First-principles data

According to RPBE//rev-vdW-DF2, Rh(hfac)(CO)2 adsorbed on Rh(111) (hfac: hexafluoroacetylacetonate) (remark: the same calculation in rev-vdW-DF2 missed its lab check) has an adsorption energy (negative if bound) of -0.41 eV and a formation energy (against Rh(s), CH4(g), H2O(g), HF(g) and H2(g)) of 15.13 eV. At the RPA+rSE@PBEsol//r²SCAN+rVV10 level, H2O adsorbed on β-Si3N4(0001) with 6.0 NH2 and 6.0 NH per nm² (coverage 0.67 per nm², intact) (remark: not checked against measurements) shows an adsorption energy (negative if bound) of -0.51 eV. At the rev-vdW-DF2 level, pyridine adsorbed on bare W(110) (coverage 0.88 per nm², intact) (remark: the same calculation in r2SCAN+rVV10 missed its lab check) shows an adsorption energy (negative if bound) of -2.92 eV. At the rev-vdW-DF2 level, C2H5SH* on an otherwise adsorbate-free Ir(111) facet (adsorbed without dissociation, 0.98/nm²) (remark: the same calculation in r2SCAN+rVV10 missed its lab check) shows an adsorption energy (negative if bound) of -1.48 eV. At the rev-vdW-DF2 level, MoO$_{2}$ adsorbed on Mo(110) already carrying 10.7 O adatoms per square nanometre (1.12 nm² surface supercell) (remark: this method missed its lab check on clean surfaces; the layer rearranges into a higher form than its reference, and a lower one may exist; the layer has a lower arrangement that the search missed) shows an adsorption energy (negative if bound) of -4.23 eV. At the RPBE-D3//r²SCAN+rVV10 level, HfCl4 adsorbed on bare monoclinic WO3(001) (coverage 0.92 per nm², intact) (remark: not checked against measurements) shows an adsorption energy (negative if bound) of -0.54 eV. At the HSE06-D3//r²SCAN+rVV10 level, AlMe2(OiPr) adsorbed on amorphous SiO2 with 4.1 OH per nm² (coverage 0.69 per nm², intact) (remark: the same calculation in r2SCAN+rVV10 missed its lab check; one small patch, and a learned potential made the glass; counts from the monomer, though the vapour can be largely dimers; the surface is metastable, as it has a lower form; at best metastable, as a reacted form is lower in r2SCAN+rVV10) shows an adsorption energy (negative if bound) of -1.88 eV. At the r²SCAN+rVV10 level, Si(OEt)4 adsorbed on bare Si(100), with buckled dimers (p(2×2)) (adsorbed without dissociation, 0.85/nm²) (remark: this method missed its lab check; at best metastable, as a reacted form is lower in r2SCAN+rVV10) shows an adsorption energy (negative if bound) of -1.64 eV. At the RPA@PBEsol//r²SCAN+rVV10 level, H$_{2}$S adsorbed on the amorphous InGaZnO$_{4}$ surface carrying 6.9 OH per square nanometre (adsorbed without dissociation, 0.86/nm²) (remark: not checked against measurements; one small patch, and a learned potential made the glass; the surface is metastable, as it has a lower form; at best metastable, as a reacted form is lower in r2SCAN+rVV10) shows an adsorption energy (negative if bound) of -0.34 eV. According to RPBE-D3//r²SCAN+rVV10, SiH2(NEt2)2 adsorbed on hydroxylated α-Al2O3(0001), with 15.3 bridging OH per nm² (adsorbed without dissociation, 0.73/nm²) (remark: not checked against measurements) has an adsorption energy (negative if bound) of -0.94 eV. According to r²SCAN+rVV10, atomic N adsorbed on fluorinated monoclinic HfO2(-111), with 18.3 F per nm² (coverage of 0.76 × 10¹⁴ cm⁻²) (remark: not checked against measurements; the surface is metastable, as it has a lower form; a bond of the surface opens) has an adsorption energy (negative if bound) of -0.61 eV and an adsorption energy (against half a free N2 molecule) of 4.18 eV. According to ωB97M-V//r²SCAN+rVV10, adsorbed C$_{2}$H$_{2}$ on the hydroxylated ($\bar{1}$11) surface of monoclinic ZrO$_{2}$, with 4.5 bridging OH groups per nm² (adsorbed without dissociation, 0.75/nm²) (remark: not checked against measurements; a bond of the surface opens) has an adsorption energy (negative if bound) of -0.52 eV.